DFT results

When Ge-doped tetragonal ZrO$_{2}$ (P42/nmc) with 12.5% of the cation sites substituted (fully relaxed, single Zr$_{28}$Ge$_{4}$O$_{64}$ SQS) is calculated with HSE06 on r²SCAN+rVV10 geometries (remark: the same calculation in r2SCAN+rVV10 missed its lab check; the monoclinic phase is strongly distorted; the tetragonal cell is distorted, and is tetragonal only on average), the energy relative to the monoclinic phase is 14.5 meV per formula unit.
We ran transition-state theory on r²SCAN+rVV10 on the etch step (*O)3Si(OCH3) + HF(g) → (*O)3SiF + CH3OH(g) (HF replacing OCH3) on α-cristobalite SiO2(101) with 4.9 single silanols per nm² (1.63 nm² cell) (remark: this method missed its lab check on barriers) and found that its log10 of the rate of crossing the barrier in s⁻¹ (from the gas at 1 Torr, per free site, 250 °C) is -2.2, its log10 of the rate of crossing the barrier in s⁻¹ (from the gas at 1 Torr, per free site, 600 °C) is -0.5, its log10 of the rate constant of crossing the barrier in s⁻¹ (from the adsorbed state, 25 °C) is -7.2, its log10 of the rate constant of crossing the barrier in s⁻¹ (from the adsorbed state, 250 °C) is 1.2 and its log10 of the rate constant of crossing the barrier in s⁻¹ (from the adsorbed state, 600 °C) is 5.6.
We ran LAK on r²SCAN geometries on an O atom (bonded to 1 In and 3 Zn at 1.97 to 2.11 Å) in melt-quenched amorphous InGaZnO$_{4}$ (quench rate 270 K/ps) (sample 6, generated by quenching, no defect introduced) (remark: such values missed their lab check; a learned potential made the glass) and found that its quadrupole coupling C_Q of ¹⁷O is 1.55 MHz.
When Re on Sn's site in rutile SnO2 (space group P42/mnm) (charge +3, atom: O with 1 Re at 1.88 Å and 2 Sn at 2.23 Å, 1.9 Å from the defect) is calculated with PBEsol ΔSCF on r²SCAN geometries (remark: such values missed their lab check; less sure, as charge may have moved towards the hole), the core-level O 1s binding-energy shift (relative to the perfect crystal) is 1.52 eV.
We ran r2SCAN on the point defect B$_{\mathrm{i}}$ in Cu-Al compound CuAl$_{2}$ (space group #140) (p(B$_{2}$H$_{6}$) = p(H$_{2}$) = 1 bar, assuming no compound formation) (remark: not checked against measurements; beyond the dilute limit, so only a formal value) and found that its log10 of the solubility in B atoms per host atom (800 °C) is 0.7.
When a Zn atom (bonded to 4 O at 1.93 to 2.08 Å) in amorphous In-Zn oxide (In:Zn = 1:3) (defect-free, quenched sample 1) is calculated with r²SCAN with semicore states (remark: such values missed their lab check; a learned potential made the glass), the quadrupole coupling C_Q of ⁶⁷Zn is -20.7 MHz.
We ran transition-state theory on r²SCAN+rVV10 on the reaction MoF6 → MoF5* + F* on amorphous TiO$_{2}$ with 4.1×10¹⁴ OH/cm² (1.46 nm² surface unit cell, gas-phase pressure of 10 Pa) (remark: this method missed its lab check on sticking probabilities; a lower path may exist; one patch of a glass that a learned potential made) and found that its log10 of the prefactor of the reaction from the adsorbed state in s⁻¹ (250 °C) is 14.1 and its log10 of the rate constant of the reaction from the adsorbed state in s⁻¹ (250 °C) is 9.0.
We ran rev-vdW-DF2 on the band of the Si-Si stretch of SiH3 bonded to Si (one mode per cell) at the reacting site after the step Si2H6(g) → Si2H5* + H* (at the two atoms of one dimer (bare Si and bare C)) on clean Si(001)-2×1 (2.4 nm² cell) (remark: the product may have lower forms) and found that its harmonic wavenumber is 408 cm-1.